compound & symmetry & case & functional & remark & result \\
\hline
NO$_{2}$ adsorbed on α-cristobalite SiO$_{2}$(101) with 4.9 × 10¹⁴ single silanols per cm² & - & adsorbed without dissociation, 0.61/nm² & r2SCAN+rVV10 & this method missed its lab check & adsorption energy (negative if bound) -0.27 eV \\
bulk SnF4 & I4/mmm & etch reaction SnF4(s) + 2 CH4(g) → SnF2(CH3)2(g) + 2 HF(g) & ωB97M-V//r2SCAN+rVV10 & only r2SCAN+rVV10 has a lab check's verdict & overall reaction energy, normalised to the number of atoms removed 2.84 eV \\
wurtzite AlN with Sr on 12.5% of the cation sites and Sn on 12.5% of the cation sites & - & stress-free, one quasi-random Al36Sr6Sn6N48 cell, single domain & DFT-LDA & not checked against measurements & elastic tensor component C$_{11}$ 286 GPa; elastic tensor component C$_{12}$ 124 GPa; elastic tensor component C$_{13}$ 102 GPa; elastic tensor component C$_{33}$ 285 GPa; elastic tensor component C$_{44}$ 79 GPa \\
InGaZnO$_{4}$ (indium gallium zinc oxide) & P2/m & Sn-for-Ga substitution paired with an O vacancy defect, cations ordered, energetically most favourable configuration at each charge & HSE06 hybrid DFT & not checked against measurements & ΔE$_{f}$ (q = +1, E$_{F}$ = E$_{VBM}$) at a hydrostatic volume change ΔV/V$_{0}$ = -1.5% 71 meV; ΔE$_{f}$ (q = +1, E$_{F}$ = E$_{VBM}$) at a hydrostatic volume change ΔV/V$_{0}$ = +1.5% -78 meV; strain-induced shift in formation energy under -2% in-plane biaxial strain on (001), q = +1, E$_{F}$ = E$_{VBM}$ -253 meV; strain-induced shift in formation energy under +2% in-plane biaxial strain on (001), q = +1, E$_{F}$ = E$_{VBM}$ 203 meV; formation energy change ΔE$_{form}$ at the VBM for defect charge +1 (uniaxial stress ∥ [100], -1% strain) -35 meV; formation energy change ΔE$_{form}$ at the VBM for defect charge +1 (uniaxial stress ∥ [100], +1% strain) 32 meV \\
step in which adsorbed CH$_{3}$C(O)CHCHCHC and adsorbed O react to give adsorbed CH$_{2}$C(O)CHCHCHC and adsorbed OH on Rh(211) & - & - & rev-vdW-DF2 & not checked against measurements & reaction energy at infinite separation of the adsorbed species -0.09 eV \\
a-HfO$_{2}$ (6.7 OH/nm²) & - & reaction O-H* + Hf(NMe2)4 → O-Hf(NMe2)3* + HNMe2 (Hf(NMe2)4 = tetrakis(dimethylamido)hafnium) at a full inhibitor layer of iodoethane (bound by EtI → C2H5* + I*; 1.7 per nm²), less one molecule per cell,, 1.19 nm² supercell, gas pressure 10 Pa & transition-state theory on r2SCAN+rVV10 & not checked against measurements; one patch of a glass that a learned potential made; other bonds change too; with estimated vibrations & Arrhenius activation energy for reaction from the adsorbed state (250 °C) 0.47 eV; log10 of the frequency factor for reaction of the adsorbed molecule in s⁻¹ at 250 °C 13.1; log10 of the rate constant from the adsorbed state in s⁻¹ at 250 °C 8.6; log10 of the backward rate constant (s⁻¹) at 250 °C 5.0; E$_{a}$ for desorption of the gaseous product (Arrhenius, 250 °C) 0.67 eV; log10 A (s⁻¹) for desorption of the gaseous product at 250 °C 19.2 \\
(10$\bar{1}$0) surface of β-Si$_{3}$N$_{4}$ bearing 4.5 NH$_{2}$ and 4.5 NH per square nanometer & - & band of the bend of NH bonded to two Si (mixed with the antisymmetric Si-N stretch of NH bonded to two Si; 6 modes per cell), simulation cell of 1.3 nm² & rev-vdW-DF2 & not checked against measurements & IR band intensity per simulation cell (electric field along the surface normal) 2.6 km/mol \\
non-crystalline SiBCN with 8 atom % H (represented by Si$_{28}$B$_{24}$N$_{54}$C$_{8}$H$_{10}$) & - & reaction B-C + NH3 → B-NH2 + H-C of one molecule with one B-C bond, at one representative 1.57 Å B–C bond, attacked B coordinated by 2 N and 1 C, leaving C by 2 B and 2 Si at 108°, 113° and 114° to that bond & transition-state theory on r2SCAN+rVV10 & not checked against measurements; the glass is a bond-switching model; this glass's gap and easiest reactions may be those of defects; no tunnelling or back reaction & log10 of the rate constant in s⁻¹ from the pre-reaction complex at 400 °C -1.8; lg r at 400 °C (reaction frequency r per bond in s⁻¹, gas uptake equilibrated at 1 bar) -9.1; log10 of the rate constant in s⁻¹ from the pre-reaction complex at 900 °C 4.7; lg r at 900 °C (reaction frequency r per bond in s⁻¹, gas uptake equilibrated at 1 bar) -3.2 \\
gaseous c-C4F8 & - & name: octafluorocyclobutane & binary-encounter-Bethe (BEB) theory on Hartree-Fock orbitals with an ωB97M-V threshold & not checked against measurements; its ionization threshold is unsure & total electron impact ionisation cross-section at 12 eV 0.000106 Å²; total electron impact ionisation cross-section at 15 eV 0.159 Å²; total electron impact ionisation cross-section at 20 eV 0.705 Å²; total electron impact ionisation cross-section at 30 eV 3.96 Å²; total electron impact ionisation cross-section at 50 eV 8.57 Å²; total electron impact ionisation cross-section at 70 eV 10.8 Å² \\
the gas-phase dissociative ionization e⁻ + MoCl2(OH) → MoCl(OH) + Cl⁺ + 2 e⁻ & - & - & B2GP-PLYP-D3(BJ)//ωB97X-D3(BJ) & not checked against measurements & thermodynamic energy threshold E$_{thr}$ at 0 K 17.07 eV \\
CH$_{2}$CC* on Si-terminated IrSi(011) (setting with b < a < c) & - & - & rev-vdW-DF2 & - & sum of net atomic Bader charges over the adsorbate -1.57 e; work-function difference between the surface with and without the adsorbate, one adsorbate per 1.57 nm² -0.15 eV; highest unscaled harmonic adsorbate frequency ω$_{max}$ 3130 cm⁻¹ \\
amorphous mixed oxide of indium, gallium and zinc in the atomic proportions 2:1:2 & - & Zn atom (bonded to 4 O; 2.80 Å from the defect) at interstitial H (charge +1; as a hydroxyl; nearest metals Ga at 2.4 Å, In at 2.4 Å, In at 2.7 Å, Zn at 2.8 Å and Zn at 3.0 Å) & LAK on r2SCAN geometries & such values missed their lab check; a learned potential made the glass & C_Q(⁶⁷Zn) -13.4 MHz \\
Cu & Fm-3m & Ge migration by the vacancy mechanism, path: the lowest for long-range travel, on Cu's site, paired with a vacancy of Cu & r2SCAN meta-GGA & a rival form or path lies close; the same calculation in PBEsol missed its lab check & lowest eigenvalue of the saddle-point elastic dipole tensor relative to the orientation-averaged ground state (positive for lattice expansion) -0.2 eV; intermediate principal value of the saddle-point elastic dipole tensor relative to the orientation-averaged ground state (positive = expansive) 0.4 eV; ΔP$_{max}$, largest principal elastic dipole of the transition state after subtracting the orientation-averaged ground-state dipole (positive for dilatation of the crystal) 5.7 eV \\
reaction Mo((CH3)3CN)2Cl2* + AlH3* → Mo((CH3)3CN)2Cl* + AlH3Cl* on Mo(110) & - & - & rev-vdW-DF2 & this method missed its lab check; a lower path, on which other bonds change too, may exist; the barrier may be far too high, as the path may not begin at the reactant's lowest pose & reaction barrier referenced to the separately adsorbed reactants 0.74 eV \\
H/O/TiN(111) with a full O layer on the next-layer N sites and an H:O ratio of 1:3, H sitting on O & - & tetrakis(dimethylamido)hafnium adsorbed on a full inhibitor layer of trimethoxy(propyl)silane (bound by Si(nPr)(OMe)3 + H* → SiC5H13O2* + CH4O; 1.8 per nm²), less one molecule per cell,, supercell area of 1.62 nm² & transition-state theory on optB88-vdW//r2SCAN+rVV10 & not checked against measurements; with estimated vibrations & Arrhenius E$_{des}$ for intact molecular desorption at 250 °C 1.19 eV; log10(k$_{des}$/s⁻¹) for molecular desorption at 150 °C 4.9; log10(k$_{des}$/s⁻¹) for molecular desorption at 250 °C 7.6; log10(k$_{des}$/s⁻¹) for molecular desorption at 350 °C 9.4 \\
amorphous In-Zn oxide (In:Zn = 1:1) & - & O atom (bonded to 3 In and 1 Zn; 2.90 Å from the defect) at an O vacancy holding two H (charge +2; as one H on metal and a hydroxyl; the missing O was bonded to 3 In and 1 Zn; nearest metals Zn at 1.9 Å, In at 2.2 Å, In at 2.2 Å, In at 2.7 Å and Zn at 3.3 Å) & r2SCAN meta-GGA & such values missed their lab check; a learned potential made the glass; the structure isn't a minimum in HSE06 & electric quadrupole coupling constant C_Q of the O-17 nucleus 3.74 MHz; EFG asymmetry parameter η 0.42 \\
gas-phase dissociative ionization e⁻ + Si(OEt) → Si + OEt⁺ (rearranged) + 2 e⁻ & - & - & B2GP-PLYP-D3(BJ)//ωB97X-D3(BJ) & not checked against measurements & thermodynamic energy threshold E$_{thr}$ at 0 K 10.84 eV \\
alpha-Al2O3 & R-3c & Ni on Al's site, charge +1, atom: Ni with 6 O at 1.88 to 1.90 Å, part of the defect & r2SCAN ΔSCF & such values missed their lab check, which had only other elements; less sure, as charge may have moved towards the hole & Ni 2p core-level binding energy shift relative to interstitial Ni in charge state 0 7.74 eV; core-hole screening contribution to the Ni 2p binding-energy shift with respect to the nickel interstitial with charge 0 -1.55 eV \\
*CoI$_{2}$ → *CoI + *I on CoSi$_{2}$(111) (Si-terminated) & - & - & RPBE//rev-vdW-DF2 & this method puts whole depositions too far uphill & reaction energy at infinite separation of the adsorbed species -0.11 eV \\
oxygen vacancy (V_O) close to the interface between amorphous Al$_{2}$O$_{3}$ and amorphous InGaZnO$_{4}$ & - & 2.4 Å into the amorphous InGaZnO4 from interface 1, total charge +2, reaction: H in the O vacancy + H on a nearby anion → the vacancy + H2 & HISS & one path at one site in one model; not checked against measurements & reverse barrier 0.34 eV \\
shorted MIM structure with rhodium-terminated RhAl(001) plates and a (001)-oriented P4mm BaTiO$_{3}$ insulator & - & monodomain ferroelectric of 17 cation planes with TiO$_{2}$ terminations, CsCl-type RhAl epitaxially strained to it, atomically sharp interfaces & HSE06 band edges on the r2SCAN+rVV10 line-up & this method missed its lab check; the electrode is strained by up to 5.7%; carriers spilled into the film in r2SCAN+rVV10, so barriers and fields reflect a pinned band edge, not the interface & E$_{C}$ − E$_{F}$ at the interface that the polarisation points away from 0.64 eV; electron Schottky barrier height with polarization pointing toward the interface 0.13 eV; hole Schottky barrier height with polarization pointing away from the interface 2.68 eV; hole Schottky barrier height with polarization pointing toward the interface 3.19 eV \\
one added water molecule (whole or as two hydroxyls) in amorphous In-Ga-Zn oxide (In:Ga:Zn = 5:1:3) & - & at a site beside a void where it rests at charge 0 as two hydroxyls, with O bonded to In at 2.09 Å, In at 2.21 Å, and O bonded to Zn at 2.06 Å, In at 2.16 Å, In at 2.45 Å & DD-PBE0 & a learned potential made the glass; not checked against measurements, and a related check on crystals missed; one site in one model; includes a lasting rearrangement of the glass & E(2 OH) − E(intact molecule) -1.12 eV \\
W_4 on single-layer MoTe$_{2}$ & - & lowest-energy isomer identified, without surface reaction & DFT (PBEsol) & the same calculation in r2SCAN+rVV10 missed its lab check; rests on an intact structure that is metastable against reacting with the surface & energy per metal atom referenced to the bulk phase of the metal 3.81 eV; E$_{b}$/n relative to isolated gas-phase atoms (positive = bound) 5.33 eV; E$_{frag}$ (2 + 2 atoms, fragments adsorbed) 6.28 eV \\
single gas-phase pair of neutral Ar and Ta atoms & - & energetically lowest electronic state obtained & scalar-relativistic r2SCAN & - & relative energy E$_{rel}$ of the second-lowest vs. the lowest electronic configuration found at 0.45 Å 0.28 eV; relative energy E$_{rel}$ of the second-lowest vs. the lowest electronic configuration found at 0.5 Å 0.10 eV; relative energy E$_{rel}$ of the second-lowest vs. the lowest electronic configuration found at 0.6 Å 0.51 eV; relative energy E$_{rel}$ of the second-lowest vs. the lowest electronic configuration found at 0.7 Å 0.75 eV; relative energy E$_{rel}$ of the second-lowest vs. the lowest electronic configuration found at 0.8 Å 0.17 eV; relative energy E$_{rel}$ of the second-lowest vs. the lowest electronic configuration found at 0.9 Å 0.64 eV \\